DFT results

The (001) surface of Nb6Mo5Co in Immm (6.7 Å film) was studied in r²SCAN, where its net spin moment equals 0.16 μB/atom.
Within optB88-vdW, In_Zr in Zr₂Sn₂PtS₁₀ in P-3m1 (1 in 6) (remark: doubtful: it includes the strain energy of another functional's geometry) is found to have a substitutional energy of 4.56 eV.
Within r²SCAN, CoPd₂Se₄ in C2/m is found to have a mean atomic volume of 18.1 Å³ per atom.
I substituting for Te in Cu3NiTe4 in P-43m (1 in 16) was studied in AM05, where its density of electronic states g(E) within roughly 0.4 eV on either side of the Fermi level equals 0.692 states/eV per atom.